Simulation summary

GeSi₅ (P2₁/m, monoclinic), (010) face, H-terminated 5.8 Å slab by r2SCAN+rVV10 → IP 4.94 eV
Fe5Pd7 (C2/m) by MEAM (force field) → wavenumber of the lowest-lying optical phonon at the Brillouin zone centre (negative if imaginary) 62.44 cm^-1
In3AlAs4 (I-42m), Te substituting for As, 1 in 16 by PBEsol → calculated gap between the highest occupied and lowest unoccupied levels 0.000 eV
Mo₃N₂ (R3̄m, rhombohedral), (101̄1) face, thickness t = 7.3 Å by r2SCAN+rVV10 → electronic density of states near the Fermi level (within about 0.2 eV) 0.504 states/eV per atom
AuRh₃La₂Sb₄ (P4̄m2, tetragonal), neutral Rh-on-Sb antisite defect (site 3 of 3), relative to the pure elements, supercell of 30 atoms by PBEsol → ΔEf 2.53 eV
RhNiZn2 (P4/mmm) by r2SCAN → electronic density of states near the Fermi level (within about 0.4 eV) 0.396 states/eV per atom
Sr4Ca6PdIr3 (P1) by PBEsol → atomic volume 28.9 A^3/atom
ZrPbO₃ (Imma, orthorhombic), Ga dopant on a Pb site, on 1 of 8 sublattice sites by PBEsol (remark: doubtful: differences from other cells or methods may come from unequal k-meshes, smearings or other settings) → maximum local spin moment 0.172 Bohr magnetons